First-principles data

Crystal	Space group	System	Functional	Remark	Result
cubic BaPbO3	Pm-3m	-	LDA (VWN)	doubtful	D(E) averaged from about 0.4 eV below to about 0.4 eV above E$_{F}$ 0.142 states/eV per atom
TaNbCN	Pmm2	1/1 superlattice	PBE	-	D(E) averaged from about 0.4 eV below to about 0.4 eV above E$_{F}$ 0.503 states/eV per atom
VMoSSeTe$_{2}$	P3m1	1/1 superlattice	PBEsol	-	D(E) averaged from about 0.4 eV below to about 0.4 eV above E$_{F}$ 0.367 states/eV per atom; degree of spin polarisation around E$_{F}$ -21.79 %; largest local magnetic moment (spin contribution) 0.679 Bohr magnetons
CoNiSSe	P3m1	1/1 superlattice	PBEsol	-	D(E) averaged from about 0.4 eV below to about 0.4 eV above E$_{F}$ 0.809 states/eV per atom
manganese tungsten silicide (MnWSi$_{2}$)	Amm2	-	RPBE	-	D(E) averaged from about 0.4 eV below to about 0.4 eV above E$_{F}$ 0.697 states/eV per atom
α-Zr	-	-	revPBE	-	D(E) averaged from about 0.4 eV below to about 0.4 eV above E$_{F}$ 1.126 states/eV per atom
ThPS	P4/nmm	-	PBEsol	doubtful: the cells may differ in a second way, such as a distortion that only some of them made, so their differences needn't come from the stated change	D(E) averaged from about 0.4 eV below to about 0.4 eV above E$_{F}$ 0.327 states/eV per atom
Ni3S2	R32	-	r2SCAN	-	D(E) averaged from about 0.4 eV below to about 0.4 eV above E$_{F}$ 0.434 states/eV per atom